DFT results

crystal  space group  case  theory  remark  result
amorphous In-Zn oxide (In:Zn = 1:3)  -  O atom (of a hydroxyl; neighbours Zn at 1.99 Å (which has 4 O), Zn at 2.01 Å (4 O), Zn at 2.02 Å (4 O); H at 0.995 Å; 1.0 Å from the defect) at interstitial H (charge +1; as a hydroxyl; nearest metals Zn at 2.5 Å, Zn at 2.5 Å, Zn at 2.5 Å, Zn at 2.6 Å and Zn at 2.7 Å), 1 eV broadening, energy scale calibrated to ZnO's measured peak  LAK with a full core hole on r²SCAN geometries  not checked against measurements; a learned potential made the glass  O K-edge absorption intensity at the top of peak 1 of 2 (as a cross section) 1.33 Mb; peak absorption cross section at the oxygen K edge (2nd peak out of 2) 0.95 Mb
acetic acid adsorbed on hydroxylated β-Ga2O3(010), with 5.8 terminal OH and 5.8 bridging OH per nm²  -  coverage 0.73 per nm², intact  HSE06-D3//r²SCAN+rVV10  not checked against measurements  adsorbate binding energy E_b (more negative = stronger binding) -1.32 eV
cubic C  Fd-3m  full screw dislocation, Burgers vector 1/2⟨110⟩, line along ⟨110⟩, core structure: glide set, reconstructed with a double period, dipole array with cores 12 Å apart  r2SCAN  not checked against measurements  min. core bond angle 93 °; max. bond angle in the core region 124 °; (ΔV/V_bulk)_min of the atomic Voronoi cells at the core -3.5 %; upper limit of the per-atom Voronoi volume change with respect to the perfect crystal, core region 8.7 %
Si dangling bond back-bonded to three O atoms near the interface of SiO2 on the polar (0001) and (000-1) faces of 4H-SiC  -  4.6 Å into the amorphous SiO2 from interface 1, the Si face, (0001), of 4H-SiC against SiO2, total charge 0, reaction: Si-Cl + H2O → Si-OH + HCl  r2SCAN  one path at one site in one model; an end point may not be fully relaxed; the path dips below its end; the products have a lower arrangement; not checked against measurements  total-energy change from initial to final state 0.07 eV